crystal & symmetry & functional & remark & energy of mixing from Ge2Sb2Se2Te3 and Ge2Sb2Se2S3 in the Cm structure [meV/atom] \\
\hline
Ge2S2Sb2Se2Te & Cm, monoclinic & r²SCAN & doubtful: it includes the strain energy of another functional's geometry & 16.02 \\